DFT results

AlInCu2Se2S2 (P1, No. 1); LDA; hole effective mass (harmonic mean over directions) 0.369 m_e
BiLaO2Te (I4mm, No. 107); PBEsol; hole effective mass (harmonic mean over directions) 0.540 m_e; shear modulus (VRH average) 33.57 GPa; isotropic Young's modulus in the Voigt–Reuss–Hill (VRH) scheme 87.43 GPa; single-crystal elastic constant C11 152.0 GPa; single-crystal elastic constant C12 51.88 GPa
ScHAt2 (P6_3/mmc, No. 194); r2SCAN+D3(BJ); hole effective mass (harmonic mean over directions) 0.863 m_e
Tl2YScTe3S (Pm, No. 6); r2SCAN; hole effective mass (harmonic mean over directions) 0.268 m_e
AlAgSTe (Cc, No. 9); r2SCAN; hole effective mass (harmonic mean over directions) 0.422 m_e
CuNa2RbS2 (I4/mmm, No. 139); PBEsol+D3(BJ) (remark: doubtful); hole effective mass (harmonic mean over directions) 1.536 m_e
RbZnAs (P63/mmc); LDA; hole effective mass (harmonic mean over directions) 0.074 m_e; shear modulus (VRH average) 26.39 GPa; isotropic Young's modulus in the Voigt–Reuss–Hill (VRH) scheme 64.67 GPa; single-crystal elastic constant C11 108.4 GPa; single-crystal elastic constant C12 33.21 GPa
SrBaSTe (R3m, No. 160); r2SCAN; hole effective mass (harmonic mean over directions) 0.516 m_e
NbLi3SeTe3 (R3m, No. 160); r2SCAN; hole effective mass (harmonic mean over directions) 0.400 m_e
TaBiSrBaO6 (R3, No. 146); r2SCAN (remark: doubtful); hole effective mass (harmonic mean over directions) 0.536 m_e
BiRbTe2 (R-3m, No. 166); vdW-DF2; hole effective mass (harmonic mean over directions) 0.875 m_e
CuInSrS3 (Cmcm, No. 63); LDA; hole effective mass (harmonic mean over directions) 0.721 m_e; shear modulus (VRH average) 23.55 GPa; isotropic Young's modulus in the Voigt–Reuss–Hill (VRH) scheme 63.21 GPa; ν (Hill average) 0.342; isotropic aggregate V_P 4.365 km/s
Zn3Mg2O5 (Imm2, No. 44); r2SCAN; hole effective mass (harmonic mean over directions) 1.239 m_e
Pt3S4TeSe (Cm, No. 8); MS-B86bl (remark: doubtful); hole effective mass (harmonic mean over directions) 0.332 m_e
Ag2SrSe2 (P-3m1, No. 164); WC; hole effective mass (harmonic mean over directions) 0.160 m_e
GaBa2O3Br (P4/nmm, No. 129); r2SCAN; hole effective mass (harmonic mean over directions) 1.743 m_e
NbOIBr (P1, No. 1); r2SCAN+D3(BJ)-ATM (remark: doubtful); hole effective mass (harmonic mean over directions) 3.386 m_e
Al2PAs (R3m, No. 160); r2SCAN; hole effective mass (harmonic mean over directions) 0.309 m_e
CdHfN2 (I-42d); PBEsol (remark: doubtful); hole effective mass (harmonic mean over directions) 1.292 m_e
CsLaTi2O6 (C2/m); HSE06 (remark: doubtful); hole effective mass (harmonic mean over directions) 1.147 m_e
HgPdTl2Cl6 (C2/m, No. 12); PBEsol (remark: doubtful); hole effective mass (harmonic mean over directions) 1.352 m_e
Sn5SSe3Te (R3m, No. 160); r2SCAN (remark: doubtful: the gap is so narrow that the bands may be inverted); hole effective mass (harmonic mean over directions) 0.241 m_e
RhRbSe2 (R-3m, No. 166); vdW-DF3-opt2; hole effective mass (harmonic mean over directions) 1.059 m_e
FrLuSe2 (P63/mmc); HLE16; hole effective mass (harmonic mean over directions) 0.776 m_e